{"formula": "gas-phase addition Mo((CH3)3CN)2Cl2 + H2O → Mo((CH3)3CNH)((CH3)3CN)(OH)Cl2", "xc": "transition-state theory with Eckart tunneling on ωB97M-V//ωB97X-D3(BJ)", "remark": "not checked against measurements; may be far slower at low pressure", "log10(k∞/k_coll) at 100 °C": -11.2, "log10(k∞/k_coll) at 200 °C": -10.1, "log10(k∞/k_coll) at 300 °C": -9.2, "log10(k∞/k_coll) at 400 °C": -8.6}
{"formula": "gas-phase ligand exchange Ni(tmeda)Cl2 + SiH2I2 → Ni(tmeda)ClI + SiH2ClI", "case": "tmeda: tetramethylethylenediamine", "xc": "transition-state theory with Eckart tunneling on ωB97M-V//ωB97X-D3(BJ)", "remark": "not checked against measurements", "log10(k∞/k_coll) at 100 °C": -11.9, "log10(k∞/k_coll) at 200 °C": -10.9, "log10(k∞/k_coll) at 300 °C": -10.3, "log10(k∞/k_coll) at 400 °C": -9.8}
{"formula": "gas-phase conversion of SiF4 to SiF3OCH(CH3)2 via protonolysis by CH3CH(CH3)OH with release of HF", "xc": "transition-state theory with Eckart tunneling on ωB97M-V//ωB97X-D3(BJ)", "remark": "this method missed its lab check on rates", "log10(k∞/k_coll) at 100 °C": -14.6, "log10(k∞/k_coll) at 200 °C": -12.7, "log10(k∞/k_coll) at 300 °C": -11.4, "log10(k∞/k_coll) at 400 °C": -10.5}
{"formula": "vapor-phase conversion of B(CH3)3 and SiH3N(CH3)2 into B(CH3)2(N(CH3)2) and SiH3CH3 via exchange of ligands", "xc": "transition-state theory with Eckart tunneling on ωB97M-V//ωB97X-D3(BJ)", "remark": "not checked against measurements", "log10(k∞/k_coll) at 100 °C": -19.9, "log10(k∞/k_coll) at 200 °C": -17.3, "log10(k∞/k_coll) at 300 °C": -15.5, "log10(k∞/k_coll) at 400 °C": -14.2}
{"formula": "gas-phase conversion of SiHCl(NH2)2 to SiH(NH2)3 via protonolysis by NH3 with release of HCl", "xc": "transition-state theory with Eckart tunneling on ωB97M-V//ωB97X-D3(BJ)", "remark": "this method missed its lab check on rates", "log10(k∞/k_coll) at 100 °C": -8.7, "log10(k∞/k_coll) at 200 °C": -8.0, "log10(k∞/k_coll) at 300 °C": -7.6, "log10(k∞/k_coll) at 400 °C": -7.2}
{"formula": "oxidative addition Ir(CH2CHCH2)(CO)2(g) + CH3CH2I(g) → Ir(CH2CHCH2)(C2H5)I(CO)2(g)", "xc": "transition-state theory with Eckart tunneling on ωB97M-V//ωB97X-D3(BJ)", "remark": "this method missed its lab check on rates; may be far slower at low pressure; backside and radical paths weren't searched", "log10(k∞/k_coll) at 100 °C": -25.5, "log10(k∞/k_coll) at 200 °C": -21.4, "log10(k∞/k_coll) at 300 °C": -18.7, "log10(k∞/k_coll) at 400 °C": -16.7}
{"formula": "gas-phase oxidative addition IrCp + CH3OH → IrH(CH3O)Cp", "xc": "transition-state theory with Eckart tunneling on ωB97M-V//ωB97X-D3(BJ)", "remark": "this method missed its lab check on rates; needs a change of spin, so may be far slower; another path, which needs no crossing of spins, may set the rate; overstated, as the saddle lies below the reactants; may be far slower at low pressure; strong spin-orbit coupling is left out", "log10 of the singlet-channel reaction efficiency k/k_coll at 100 °C in the high-pressure limit": 0.0, "log10 of the singlet-channel reaction efficiency k/k_coll at 200 °C in the high-pressure limit": -0.2, "log10 of the singlet-channel reaction efficiency k/k_coll at 300 °C in the high-pressure limit": -0.9, "log10 of the singlet-channel reaction efficiency k/k_coll at 400 °C in the high-pressure limit": -1.5}
{"formula": "gas-phase Sc(N(CH3)2)3 + NH2 -> Sc(CH3NCH2)(N(CH3)2)2 + NH3", "xc": "transition-state theory with Eckart tunneling on ωB97M-V//ωB97X-D3(BJ)", "remark": "not checked against measurements; in ωB97M-V at 300 °C it's limited by collisions, so only an upper bound; overstated, as the saddle lies below the reactants", "log10(k∞/k_coll) at 100 °C": 0.0, "log10(k∞/k_coll) at 200 °C": 0.0, "log10(k∞/k_coll) at 300 °C": 0.0, "log10(k∞/k_coll) at 400 °C": 0.0}